First-principles data

At the r2SCAN level, the (010) face of Ba6NiBi2 in Amm2, #38 shows an ionization potential of 2.15 eV.
According to r2SCAN, the (110) face of B2 TaMo has a surface energy of 2.90 J/m2.
At the r2SCAN level, BaReO3 in Pm-3m, #221 shows a largest atomic moment of 1.18 μB, a magnetisation of 0.00 T and a lead of parallel spins over the best other order of -406 meV per magnetic atom.
According to HSE06, Cu4Mg4NiO9 in Imm2, #44 has a magnetic moment of 0.00 μB/atom.
At the HSE06 with spin-orbit coupling where it matters, over all directions level, Sr3(AsO4)2 (strontium arsenate) in R-3m, #166 shows an electron effective mass of 0.41 m_e.
According to r²SCAN+rVV10, LiIr in P-6m2, #187 has a formation energy of -0.20 eV/atom.
At the r²SCAN+rVV10 level, InAl11Sb12 in Pmn2_1, #31 shows a density of 4.38 g/cm³, an energy above competing phases of 2 meV/atom and a cohesive energy of 3.46 eV/atom.
According to r2SCAN, NbRhSi in Pnma, #62 has a magnetic moment of 0.00 μB/atom.
According to r2SCAN, KBa3Sr2Mn6O18 in P6_3/mcm, #193 has a magnetic moment of 0.00 μB/atom.
At the r²SCAN+U level, CuW2O6 in Immm, #71 shows a density of 8.37 g/cm³, an energy above competing phases of 101 meV/atom and a states at Fermi level of 0.14 per eV per atom.
At the r2SCAN level, Cu5AlS4 in I-4, #82 shows an electronic permittivity by r2SCAN of 6.21.
At the r2SCAN level, K2ZnSb(SH)S3 in P-1, #2 shows an electronic permittivity by r2SCAN of 4.15.
According to r²SCAN+D4, the (010) face of Te2SO7 in Pmn2_1, #31 has an ionization potential of 8.56 eV.
At the r²SCAN+U level, Na2Ni2Mo3O12 in P-1, #2 shows a formation energy of -1.88 eV/atom.
According to the study of doping limits (r²SCAN, against HSE06's band edges), Sr4As2S in I-42d, #122 has a p-type doping limit above the valence-band top of 0.26 eV and a n-type doping limit below the conduction-band bottom of 1.05 eV.
At the r²SCAN+rVV10 level, Pd2Cd3 in C2/m shows a formation energy of -0.31 eV/atom.